Computed values

Calculations on hexagonal AuCu3Sn4 (space group P-6m2) (sheared by +3.6% between the [1-100] and [0001] axes) with PBE yield a density of states within about 0.4 eV of the Fermi energy of 0.337 states/eV per atom.